Computed values

Formula; Functional; Remark; Adsorption-induced work-function shift ΔΦ at θ = 1/4 ML [eV]
O* on the Mo monolayer of Mo/Pt/Re(0001) with -2% applied strain; r²SCAN (our DFT code); may be unconverged; 0.05
oxygen on a monolayer of Pt on Pt on Nb(110) at +2% strain; BEEF-vdW (Quantum ESPRESSO, free layers: 2, layers: 4); may be unconverged; 0.22